Computed values

| crystal | symmetry | case | functional | remark | longest distance from Ti to its first shell of neighbours [Å] | change in volume [%] |
|---|---|---|---|---|---|---|
| ZrTiO4 | P21/m | at 6 GPa | r2SCAN | doubtful: the cell's symmetry or starting geometry may have kept it from a lower structure | 2.163 | -7.525 |